Calculations on Li₂TlRhO₄ [P2/m] with r²SCAN yield an average of the 6 shortest interatomic distances from the Tl site of 2.275 Å.
With GGA-PBEsol, we obtain for Sr₂TlTaO₆ [C2/m] an average of the 6 shortest interatomic distances from the Tl site of 2.243 Å.